Computed values

Formula	Symmetry	System	Method	Remark	max. atomic spin moment ms [μ_B]
Ca2MnBiO6	C2/m	(010)-oriented surface, slab thickness = 5.6 Å	DFT (PBEsol)	not the ground state	1.540
LiMnF4	P21/c	-	r2SCAN+rVV10	-	3.415
Rb2ReI6	Fm-3m	-	TASK	not the ground state	2.852
Rb2SrCaAs2	P-4m2	Si-for-As substitution, substitution level 1/8	hybrid DFT (HSE06)	doubtful: differences from other cells or methods may come from unequal k-meshes, smearings or other settings	0.200
Cs2IrCl4Br2	I4/mmm	-	hybrid DFT (HSE06)	-	0.716
β-Cu3V2O8	-	-	BEEF-vdW	not the ground state	0.586
NiVO4	C2/m	(001)-oriented surface, slab thickness = 18.0 Å	hybrid DFT (HSE06)	-	1.016
AgCoF4	Cmmm	-	hybrid DFT (HSE06)	not the ground state	3.241
Na2MnSiSe4	P-4	-	DFT (PBEsol)	-	4.144
RuCuO4	Pnc2	Fe substituting for Ru, 1 in 4	HISS	-	3.080
CrSb3S8	R-3m	-	hybrid DFT (HSE06)	-	2.888
FePd2O6	P-31m	sheet, 2 layers	DFT (r2SCAN)	-	3.455
Sr2CuF6	Cmce	-	TASK	-	0.753
FeC6N6H8O2	C2/m	-	DFT-LDA	-	3.466
CoPt5	Amm2	neutral interstitial O, 36-atom host supercell	hybrid DFT (HSE06)	-	2.517
UPtSn	P-62m	(10-10) surface, 12.6 Å film	PBEsol+D3(BJ)-ATM	doubtful: the result may have an error that comes from the set-up or the analysis	2.346
Mg5MnPt6	Immm	(001)-oriented surface, slab thickness = 12.4 Å	DFT (PBEsol)	-	3.772
CdCl2-type CoCl2	-	free-standing 2D crystal, layer count 3	hybrid DFT (HSE06)	-	2.677
MoBiO4	Pnc2	-	DFT (PBEsol)	doubtful: differences from other cells or methods may come from unequal k-meshes, smearings or other settings	0.503
DyRuAsO	P4/nmm	(100)-oriented surface, slab thickness = 4.0 Å	DFT (r2SCAN)	doubtful: the result may have an error that comes from the set-up or the analysis	4.809
MnBiSe2Br	-	(001) film, about 13 Å thick, with Sb for the outermost Bi	DFT (r2SCAN)	-	4.506
LiTl2TiCl6	R-3	(10-10)-oriented surface, slab thickness = 4.0 Å	r2SCAN+rVV10	-	0.832
ilmenite-type NaMnCl3	-	(10-11)-oriented surface, slab thickness = 10.8 Å	DFT (r2SCAN)	doubtful: the result may have an error that comes from the set-up or the analysis	4.563
NaMoTl2F6	Fm-3m	-	HLE16	-	2.836